Relaxed structures from a DFT study of the reaction Co(CO)3(NO)* → Co(CO)3* + NO* on Al/Co-terminated CoAl(110) precovered with 2.2 CH3CH(CH2)CH3 per nm²

They can include metastable forms and reference structures, such as a clean host or a free molecule. Learned potentials proposed many of the starting structures, and made any amorphous part.

A slab (Al32C8Co32H18), relaxed in rev-vdW-DF2 with the first 32 atoms held:
90
Lattice="9.8332 0 0 -3.2777 9.2708 0 0 0 25" pbc="T T F"
Al 0 0 6
Co 2.458 0 6
Al 4.917 0 6
Co 7.375 0 6
Co -0.819 2.318 6
Al 1.639 2.318 6
Co 4.097 2.318 6
Al 6.555 2.318 6
Al -1.639 4.635 6
Co 0.819 4.635 6
Al 3.278 4.635 6
Co 5.736 4.635 6
Co -2.458 6.953 6
Al 0 6.953 6
Co 2.458 6.953 6
Al 4.917 6.953 6
Co 0.819 1.159 8.007
Al 3.278 1.159 8.007
Co 5.736 1.159 8.007
Al 8.194 1.159 8.007
Al 0 3.477 8.007
Co 2.458 3.477 8.007
Al 4.917 3.477 8.007
Co 7.375 3.477 8.007
Co -0.819 5.794 8.007
Al 1.639 5.794 8.007
Co 4.097 5.794 8.007
Al 6.555 5.794 8.007
Al -1.639 8.112 8.007
Co 0.819 8.112 8.007
Al 3.278 8.112 8.007
Co 5.736 8.112 8.007
Co 2.45 0.002 9.99
Al 4.903 0.016 10.037
Co 7.376 0.007 9.988
Al 1.638 2.319 10.011
Co 4.109 2.318 9.999
Al 6.551 2.318 10.042
Co 9.011 2.317 9.998
Al -1.629 4.632 10.022
Co 0.83 4.634 9.989
Al 3.283 4.643 10.049
Co 5.738 4.645 10.017
Al -0.006 6.947 9.993
Co 2.458 6.943 9.989
Co 7.369 6.95 9.994
Al 4.917 6.954 10.015
Al 6.551 9.261 10.04
Co 2.441 3.455 11.948
Co -0.807 5.83 11.928
Co 0.755 8.068 11.918
Co 0.814 1.183 11.95
Co 7.368 3.485 11.963
Co 4.12 5.892 12.044
Co 5.653 8.053 12.02
Al 3.181 8.168 11.982
Al 8.197 1.142 12.075
Al 3.263 1.152 12.1
Co 5.721 1.174 12.101
Al -0.003 3.505 12.118
Al 4.89 3.495 12.095
Al 1.642 5.782 12.134
Al 6.605 5.798 12.117
Al -1.68 8.126 12.113
C 5.256 6.766 13.694
H 4.197 6.298 13.78
H 5.05 7.824 13.995
C 5.793 0.803 14.137
H 7.489 3.128 14.119
H 6.594 0.088 14.423
H 4.857 0.261 14.359
H 6.682 5.276 14.491
H -2.036 7.493 14.736
H 5.148 2.75 14.823
C 6.08 6.136 14.857
C 5.902 1.99 15.109
C 7.276 2.644 15.102
H 8.074 1.9 15.27
H 4.425 4.857 15.504
C 7.05 7.146 15.467
H 6.507 8.031 15.839
H 7.37 3.427 15.872
C 5.12 5.599 15.925
H 4.522 6.425 16.344
H -2.237 6.695 16.309
C 5.559 1.515 16.531
H 4.552 1.074 16.567
H 5.672 5.125 16.751
H 6.277 0.748 16.866
H 5.593 2.349 17.25
